PBEsol (partly with r²SCAN force constants) + T-matrix and Boltzmann transport run on rock-salt MgO, Ge substituting for Mg (Ge_Mg), defect charge q = 0, n_def = 1 × 10^20 cm^-3, T = 300 K, RTA solution (remark: the same calculation in r2SCAN missed its lab check) finished: frequency below which phonons carry 50% of the heat = 6.3 THz, cutoff phonon mean free path for 50% accumulation of κ_lat = 27 nm
PBEsol (partly with r²SCAN force constants) + T-matrix and Boltzmann transport run on ZnInGaO4 (R3m), Al on In's site, ordered model, neutral, 1e20 defects/cm³, 300 K, relaxation-time approximation (remark: the same calculation in r2SCAN missed its lab check; the real, disordered material conducts heat much less well) finished: frequency below which phonons carry 50% of the heat = 1.6 THz, cutoff phonon mean free path for 50% accumulation of κ_lat = 210 nm
PBEsol (partly with r²SCAN force constants) + T-matrix and Boltzmann transport run on cubic diamond (C), substitutional Cu impurity (Cu_C), neutral defect with 3 unpaired electrons, concentration 1 × 10²⁰ cm⁻³, T = 300 K, RTA (remark: the same calculation in r2SCAN missed its lab check; leaves out scattering by the defect's spin or reorientation; from a small supercell, whose images affect the defect strongly) finished: frequency below which phonons carry 50% of the heat = 10 THz, cutoff phonon mean free path for 50% accumulation of κ_lat = 220 nm
PBEsol (partly with r²SCAN force constants) + T-matrix and Boltzmann transport run on 4H-SiC (P63mc), Nb substituting for C (Nb_C), polytype 4H, C k-site, charge state +2, 1 unpaired e⁻, Nb relaxed off-site, carrier scattering excluded, N_def = 1E20/cm³, 300 K, single-mode RTA (remark: the same calculation in r2SCAN missed its lab check on dopants that give free carriers; the defect's scattering is probably a little low; leaves out scattering by the defect's spin or reorientation; from a small supercell, whose images affect the defect strongly) finished: frequency below which phonons carry 50% of the heat = 2.0 THz, cutoff phonon mean free path for 50% accumulation of κ_lat = 2100 nm
r²SCAN + T-matrix and Boltzmann transport run on BN (F-43m), Al interstitial (Al_i), defect charge +3, conc. 1E20 cm-3, temp. 300 K, relaxation-time approx., w/o free-carrier scattering (remark: this method missed its lab check on dopants that give free carriers; the defect's scattering is probably a little low) finished: frequency below which phonons carry 50% of the heat = 4.7 THz, cutoff phonon mean free path for 50% accumulation of κ_lat = 930 nm
HSE06 (partly with r²SCAN force constants) + T-matrix and Boltzmann transport run on bixbyite In2O3 (Ia-3), vacancy on In's site, In site with C2 symmetry, charge state -3, free-carrier scattering neglected, defect concentration 1 × 10²⁰ cm⁻³, at 300 K, within the RTA (remark: the same calculation in r2SCAN missed its lab check on dopants that give free carriers; the defect's scattering is probably a little low; the change in the bonds probably reaches beyond the atoms calculated; a lower structure may have been missed; this charge state may not be the stable one) finished: frequency below which phonons carry 50% of the heat = 1.2 THz, cutoff phonon mean free path for 50% accumulation of κ_lat = 140 nm
HSE06 (partly with r²SCAN force constants) + T-matrix and Boltzmann transport run on alpha-Al2O3, K substituting for Al (K_Al), BTE-RTA, T = 300 K, off-centre K with q = -2, n_def = 1 × 10^20 cm^-3, phonon–electron scattering omitted (remark: the same calculation in r2SCAN missed its lab check on dopants that give free carriers; the defect's scattering is probably a little low) finished: frequency below which phonons carry 50% of the heat = 3.9 THz, cutoff phonon mean free path for 50% accumulation of κ_lat = 55 nm
PBEsol (partly with r²SCAN force constants) + T-matrix and Boltzmann transport run on zinc-blende GeSi (F-43m), Mg on Ge's site, ordered model, charge -2, no free-carrier scattering, 1e20 defects/cm³, 300 K, relaxation-time approximation (remark: the same calculation in r2SCAN missed its lab check on dopants that give free carriers; the change in the bonds probably reaches beyond the atoms calculated; the real, disordered material conducts heat much less well) finished: frequency below which phonons carry 50% of the heat = 1.3 THz, cutoff phonon mean free path for 50% accumulation of κ_lat = 840 nm
PBEsol (partly with r²SCAN force constants) + T-matrix and Boltzmann transport run on ZB InP, Mn substituting for In (Mn_In), defect density 1e20 cm-3, -1 charge state, 5 unpaired spins, 300 K, BTE-RTA, electron-phonon scattering not included (remark: the same calculation in r2SCAN missed its lab check on dopants that give free carriers; the defect's scattering is probably a little low; leaves out scattering by the defect's spin or reorientation; the change in the bonds probably reaches beyond the atoms calculated) finished: frequency below which phonons carry 50% of the heat = 1.2 THz, cutoff phonon mean free path for 50% accumulation of κ_lat = 540 nm
HSE06 (partly with r²SCAN force constants) + T-matrix and Boltzmann transport run on diamond cubic Si (Fd-3m), substitutional Ta impurity (Ta_Si), defect density 1e20 cm-3, -1 charge state, 2 unpaired spins, 300 K, BTE-RTA, electron-phonon scattering not included (remark: the same calculation in r2SCAN missed its lab check on dopants that give free carriers; leaves out scattering by the defect's spin or reorientation; from a small supercell, whose images affect the defect strongly) finished: frequency below which phonons carry 50% of the heat = 2.9 THz, cutoff phonon mean free path for 50% accumulation of κ_lat = 94 nm
HSE06 (partly with r²SCAN force constants) + T-matrix and Boltzmann transport run on β-Si3N4, As substituting for Si (As_Si), q = -1, As relaxed off-site to a vacancy–interstitial-like geometry, no electron–phonon scattering, defect density 1e20 cm⁻³, T = 300 K, relaxation time approximation (remark: the same calculation in r2SCAN missed its lab check on dopants that give free carriers; the defect's scattering is probably a little low; may not be converged in the phonon mesh; this method makes the pure crystal's conductivity far too high) finished: frequency below which phonons carry 50% of the heat = 2.7 THz, cutoff phonon mean free path for 50% accumulation of κ_lat = 370 nm
r²SCAN + T-matrix and Boltzmann transport run on w-AlN, Re substituting for Al (Re_Al), defect density 1e20 cm-3, +2 charge state, 2 unpaired spins, 300 K, BTE-RTA, electron-phonon scattering not included (remark: this method missed its lab check on dopants that give free carriers; the defect's scattering is probably a little low; leaves out scattering by the defect's spin or reorientation) finished: frequency below which phonons carry 50% of the heat = 6.8 THz, cutoff phonon mean free path for 50% accumulation of κ_lat = 46 nm